According to PET-OMAD-S (machine-learned potential), BiGaF6 (R-3) ((11-20)-plane biaxial strain: +1%, cell clamped out of plane) has a lowest optical phonon at the zone centre (negative if imaginary) of 86.92 cm⁻¹. At the rVV10 level, Ti3S2Se4 (P-3m1) (remark: without LO-TO splitting) shows a highest zone-center phonon of 344 cm⁻¹. According to TASK, CuC2N2O2 (P-1) (remark: not the ground state) has a largest spin moment on one atom of 0.683 μB. At the DFT (LDA) level, ordered AlP0.4As0.6 (I-4m2) (remark: doubtful) shows an electron effective mass of 0.32 electron masses. At the DFT-HSE06 level, TiPdIrAu (I-4m2) (on the lattice of TiPdNiAu) shows a computed band gap of 0.0 eV. According to SOGGA, Pt2AuCu5 (I4/mmm) has a density of states within about 0.2 eV of the Fermi level of 0.377 states/eV per atom. At the MACE-MPA-0 (machine-learned potential) level, Mg2Sc2Ni (I4/mmm) shows a formation energy of -0.2 eV per atom. According to DFT-r2SCAN, CuBSSe (Cc) has an electron effective mass of 0.43 electron masses.